First-principles data

Crystal  Symmetry  expt.  Method  Result
rock-salt LiH  -  density = 0.772 g/cm³ (X-ray density), cohesive energy = 467.56 kJ/mol (298 K)  r2SCAN meta-GGA  ρ<sub>calc</sub> 0.82 g cm⁻³; E<sub>coh</sub> 2.42 eV atom⁻¹
hexagonal Ba<sub>3</sub>Al<sub>5</sub>  P6<sub>3</sub>/mmc, hexagonal  -  r2SCAN meta-GGA  ρ<sub>calc</sub> 3.87 g cm⁻³; energy above the convex hull of competing phases 4 meV/atom; E<sub>coh</sub> 3.30 eV atom⁻¹; density of states at the Fermi level 0.42 per eV per atom
orthorhombic NdNiGe  Pnma, orthorhombic  -  r2SCAN meta-GGA  ρ<sub>calc</sub> 8.01 g cm⁻³; density of states at the Fermi level 0.844 per eV per atom
monoclinic Rh<sub>3</sub>SbTe<sub>3</sub>  Cm, monoclinic  -  r2SCAN meta-GGA  ρ<sub>calc</sub> 8.86 g cm⁻³; energy above the convex hull of competing phases 46 meV/atom; E<sub>coh</sub> 4.09 eV atom⁻¹; density of states at the Fermi level 0.47 per eV per atom
monoclinic Tb<sub>2</sub>W<sub>2</sub>C<sub>3</sub>  C2/m, monoclinic  -  r2SCAN meta-GGA  ρ<sub>calc</sub> 11.51 g cm⁻³; energy above the convex hull of competing phases -26 meV/atom; density of states at the Fermi level 0.22 per eV per atom
tetragonal ZrGeO<sub>4</sub>  I4<sub>1</sub>/amd, tetragonal  -  r2SCAN meta-GGA  ρ<sub>calc</sub> 5.35 g cm⁻³; energy above the convex hull of competing phases 20 meV/atom; E<sub>coh</sub> 6.27 eV atom⁻¹
cubic CaY<sub>2</sub>O<sub>4</sub>  Fd-3m, cubic  -  r2SCAN meta-GGA  ρ<sub>calc</sub> 4.23 g cm⁻³; energy above the convex hull of competing phases 57 meV/atom; E<sub>coh</sub> 6.73 eV atom⁻¹
Gd3Y2Pt2Pb  C2/m  -  r2SCAN meta-GGA  ρ<sub>calc</sub> 9.77 g cm⁻³; energy above the convex hull of competing phases 86 meV/atom; E<sub>coh</sub> 5.17 eV atom⁻¹; density of states at the Fermi level 0.61 per eV per atom
trigonal CeThN<sub>3</sub>H  P3m1, trigonal  -  r2SCAN+rVV10  ρ<sub>calc</sub> 8.44 g cm⁻³; energy above the convex hull of competing phases -2 meV/atom; E<sub>coh</sub> 6.03 eV atom⁻¹
monoclinic Li<sub>3</sub>SbO<sub>4</sub>  P2/c, monoclinic  -  r2SCAN meta-GGA  ρ<sub>calc</sub> 4.55 g cm⁻³; energy above the convex hull of competing phases -42 meV/atom; E<sub>coh</sub> 4.35 eV atom⁻¹
HfZrSb  I4/mmm  -  r2SCAN meta-GGA  ρ<sub>calc</sub> 9.71 g cm⁻³; E<sub>coh</sub> 5.52 eV atom⁻¹; density of states at the Fermi level 0.566 per eV per atom
rhombohedral InZrS<sub>2</sub>  R-3m, rhombohedral  -  r2SCAN meta-GGA  ρ<sub>calc</sub> 4.52 g cm⁻³; energy above the convex hull of competing phases 30 meV/atom; E<sub>coh</sub> 4.82 eV atom⁻¹; density of states at the Fermi level 0.46 per eV per atom